Computed values

compound & method & remark & result \\
\hline
one Ti adatom on the Au(111) surface biaxially compressed by 1.5% & transition-state theory on PBEsol with r2SCAN+rVV10's prefactor & not checked against measurements; the adatom is metastable, as it's lower once it enters or rearranges the surface; the prefactor is assumed, and may be tenfold off & site-exchange rate per path with a top-layer atom, 25 °C 110000 s⁻¹; site-exchange rate per path with a top-layer atom, 100 °C 3.5e+06 s⁻¹; site-exchange rate per path with a top-layer atom, 250 °C 1.7e+08 s⁻¹; site-exchange rate per path with a top-layer atom, 400 °C 1.5e+09 s⁻¹ \\
isolated Mo adatom on Al(111) whose top layer contains Si at a fraction of 1/4 & transition-state theory on RPBE with r2SCAN+rVV10's prefactor & not checked against measurements; the adatom is metastable, as it's lower once it enters or rearranges the surface; the added element's arrangement is assumed; the prefactor is assumed, and may be tenfold off & site-exchange rate per path with a top-layer atom, 25 °C 2.3e+11 s⁻¹; site-exchange rate per path with a top-layer atom, 100 °C 4.9e+11 s⁻¹ \\
a single W adatom on Mo(110) with Ru in a quarter of its top layer & transition-state theory on RPBE with r2SCAN+rVV10's prefactor & not checked against measurements; the added element's arrangement is assumed; the prefactor is assumed, and may be tenfold off & site-exchange rate per path with a top-layer atom, 25 °C 7.4e-17 s⁻¹; site-exchange rate per path with a top-layer atom, 100 °C 3.9e-11 s⁻¹; site-exchange rate per path with a top-layer atom, 250 °C 0.00013 s⁻¹; site-exchange rate per path with a top-layer atom, 400 °C 0.53 s⁻¹ \\
one adsorbed Mn atom on an Pt(100) substrate & transition-state theory on PBEsol with r2SCAN+rVV10's prefactor & the same calculation in r2SCAN+rVV10 missed its lab check on barriers; the prefactor is assumed, and may be tenfold off & site-exchange rate per path with a top-layer atom, 25 °C 1.6 s⁻¹; site-exchange rate per path with a top-layer atom, 100 °C 490 s⁻¹; site-exchange rate per path with a top-layer atom, 250 °C 340000 s⁻¹; site-exchange rate per path with a top-layer atom, 400 °C 1.3e+07 s⁻¹ \\
a single Sb adatom on Fe(100) & transition-state theory on RPBE & the same calculation in r2SCAN+rVV10 missed its lab check on barriers; the prefactor is assumed, and may be tenfold off & site-exchange rate per path with a top-layer atom, 25 °C 3.3e-06 s⁻¹; site-exchange rate per path with a top-layer atom, 100 °C 0.014 s⁻¹; site-exchange rate per path with a top-layer atom, 250 °C 190 s⁻¹; site-exchange rate per path with a top-layer atom, 400 °C 36000 s⁻¹ \\
one adsorbed Ta atom on an Ru(10$\bar{1}$0) substrate & transition-state theory on r2SCAN+rVV10 with PBEsol's prefactor & this method missed its lab check on barriers; the slab's magnetism may be an artefact; the prefactor is assumed, and may be tenfold off & site-exchange rate per path with a top-layer atom, 25 °C 1.5e-18 s⁻¹; site-exchange rate per path with a top-layer atom, 100 °C 2e-12 s⁻¹; site-exchange rate per path with a top-layer atom, 250 °C 1.8e-05 s⁻¹; site-exchange rate per path with a top-layer atom, 400 °C 0.14 s⁻¹ \\
one Ag adatom on the Cu(110) surface biaxially compressed by 3% & transition-state theory on PBEsol with r2SCAN+rVV10's prefactor & not checked against measurements; the prefactor is assumed, and may be tenfold off & site-exchange rate per path with a top-layer atom, 25 °C 7.6e+06 s⁻¹; site-exchange rate per path with a top-layer atom, 100 °C 9.1e+07 s⁻¹; site-exchange rate per path with a top-layer atom, 250 °C 1.5e+09 s⁻¹; site-exchange rate per path with a top-layer atom, 400 °C 7.3e+09 s⁻¹ \\
a single Si adatom on W(100) & transition-state theory on PBEsol with r2SCAN+rVV10's prefactor & the same calculation in r2SCAN+rVV10 missed its lab check on barriers; the prefactor is assumed, and may be tenfold off & site-exchange rate per path with a top-layer atom, 25 °C 8.9e-25 s⁻¹; site-exchange rate per path with a top-layer atom, 100 °C 2.5e-17 s⁻¹; site-exchange rate per path with a top-layer atom, 250 °C 7.5e-09 s⁻¹; site-exchange rate per path with a top-layer atom, 400 °C 0.00038 s⁻¹ \\
a single Pt adatom on Zn(0001) & transition-state theory on PBEsol & the same calculation in r2SCAN+rVV10 missed its lab check on barriers; the adatom is metastable, as it's lower once it enters or rearranges the surface; the prefactor is assumed, and may be tenfold off & site-exchange rate per path with a top-layer atom, 25 °C 25000 s⁻¹; site-exchange rate per path with a top-layer atom, 100 °C 1.5e+06 s⁻¹; site-exchange rate per path with a top-layer atom, 250 °C 1.8e+08 s⁻¹; site-exchange rate per path with a top-layer atom, 400 °C 2.7e+09 s⁻¹ \\
one adsorbed Sn atom on an Rh(110) substrate & transition-state theory on RPBE with PBEsol's prefactor & the same calculation in r2SCAN+rVV10 missed its lab check on barriers; the prefactor is assumed, and may be tenfold off & site-exchange rate per path with a top-layer atom, 25 °C 0.026 s⁻¹; site-exchange rate per path with a top-layer atom, 100 °C 15 s⁻¹; site-exchange rate per path with a top-layer atom, 250 °C 22000 s⁻¹; site-exchange rate per path with a top-layer atom, 400 °C 1.3e+06 s⁻¹ \\
one adsorbed Ge atom on an Ag(111) substrate & transition-state theory on RPBE with r2SCAN+rVV10's prefactor & the same calculation in r2SCAN+rVV10 missed its lab check on barriers; the prefactor is assumed, and may be tenfold off & site-exchange rate per path with a top-layer atom, 25 °C 20000 s⁻¹; site-exchange rate per path with a top-layer atom, 100 °C 800000 s⁻¹; site-exchange rate per path with a top-layer atom, 250 °C 5.4e+07 s⁻¹; site-exchange rate per path with a top-layer atom, 400 °C 5.6e+08 s⁻¹ \\